Computed values

Q: What does r²SCAN give for Sc6SnGe2Te3 (C2/m)?
A: The electrons per atom (filled shells, Sc 3d) is 1.8, the band centre from the Fermi level (filled shells, Sc 3d) is -2.09 eV, the electrons per atom (filled shells, Sn 5s) is 1.5, the band centre from the Fermi level (filled shells, Sn 5s) is -7.24 eV, the electrons per atom (filled shells, Sn 5p) is 3.3 and the band centre from the Fermi level (filled shells, Sn 5p) is -1.62 eV.